{"formula": "HCl on the chlorinated monoclinic HfO2 (-111) surface (Cl: 2.3 terminal, 6.9 bridging per nm²)", "case": "molecular adsorption, coverage 0.76 nm⁻²", "xc": "ωB97M-V//r2SCAN+rVV10", "remark": "not checked against measurements", "electronic adsorption energy ΔE_ads, exothermic negative [eV]": -0.28}
{"formula": "CO adsorbed on H-terminated Si(111), with one H on each top Si atom", "case": "molecular adsorption, coverage 0.87 nm⁻²", "xc": "rev-vdW-DF2//r2SCAN+rVV10", "remark": "not checked against measurements", "electronic adsorption energy ΔE_ads, exothermic negative [eV]": -0.08}